Calculated properties

With r2SCAN meta-GGA, we obtain for magnesium silver antimonide [#129] a heat of formation of -0.17 eV atom⁻¹.
With r²SCAN+U, we obtain for Cs2CoO3 [#12] a maximum magnetic moment on an individual atom of 2.84 Bohr magnetons, a magnetization of 0.00 T and an energy gain of the FM state over the most stable alternative spin configuration of -289.3 meV per magnetic atom.
With r2SCAN meta-GGA, we obtain for FeCr2Se4 [C2/m] a density of 5.81 g/cm^3, an energy relative to competing phases of 23 meV/atom and a cohesive energy (E_coh) of 3.80 eV atom⁻¹. Experimentally, FeCr2Se4 (C2/m) has a density of 5.71 g/cm³ (monoclinic, NiAs-related, X-ray).
Calculations on B2 ScPd with r2SCAN meta-GGA yield a net magnetization of 0.00 μB/atom.